Calculated properties

r2SCAN+rVV10 with HSE06 band edges predicts that a Br substitutional on As in tetragonal Al2SbAs (space group P-4m2) (ordered alloy, under the most favorable growth conditions for the defect, Δμ_Br = -1.66 eV and Δμ_As = -1.22 eV relative to the elemental phases) (remark: not checked against measurements) has a defect formation energy ΔH_D,q (q = +2, E_F = E_V) of 0.38 eV, a defect formation energy ΔH_D,q (q = +1, E_F = E_V) of 1.55 eV and a defect formation energy with E_F halfway between the VBM and CBM of 1.71 eV.

r2SCAN with HSE06 band edges + a polaron self-interaction correction gives a Cd substitutional on Sc in monoclinic ScAl7N8 (space group Cm) (ordered alloy, under the most favorable growth conditions for the defect, Δμ_Cd = 0 eV and Δμ_Sc = -3.33 eV relative to the elemental phases) (remark: the host itself is unstable; the chemical potentials are unsure; not checked against measurements) a defect formation energy ΔH_D,q (q = 0, E_F = E_V) of 3.00 eV.

r2SCAN with HSE06 band edges predicts that a Sn substitutional on Al in magnesium aluminum oxide spinel (best-case growth conditions for incorporation, μ_Sn = 0 eV and μ_Al = -4.19 eV with the elemental standard states as zero) (remark: not checked against measurements) has a defect formation energy ΔH_D,q (q = +1, E_F = E_V) of -2.79 eV, a defect formation energy ΔH_D,q (q = 0, E_F = E_V) of 3.01 eV, a defect formation energy ΔH_D,q (q = -1, E_F = E_V) of 8.35 eV, a defect formation energy ΔH_D,q (q = -2, E_F = E_V) of 15.68 eV and a defect formation energy with E_F halfway between the VBM and CBM of 0.80 eV.